## GdCuHg6Zn8Se8S8 [Cm]
r2SCAN+rVV10 results
ΔHf: -0.66 eV atom⁻¹

## FePd6Pt4Cd [P4/mmm]
r2SCAN meta-GGA results
density: 14.46 g/cm³
energy relative to competing phases: 102 meV atom⁻¹
E_coh per atom: 4.54 eV atom⁻¹
DOS(EF): 1.05 per eV per atom

## AsS3 [R32]
G0W0@r2SCAN (with r2SCAN's spin-orbit coupling added) results
calculated minimum direct band gap (G0W0+SOC): 3.73 eV
calculated difference between the direct and fundamental band gaps (G0W0+SOC): 0.00 eV

## cubic BaF2
r2SCAN+rVV10 results
net spin moment: 0.00 μB/atom